Calculations on ScLuO3 (space group R3m, rhombohedral) with SevenNet-l3i5+D3(BJ) (machine-learned potential) yield a volume per atom of 13.1 Å3/atom.